First-principles data

DFT (r2SCAN) predicts that rhombohedral Rb₅AgAs₂ [R3̄m, No. 166] has a CBM effective mass of 0.21 m_e.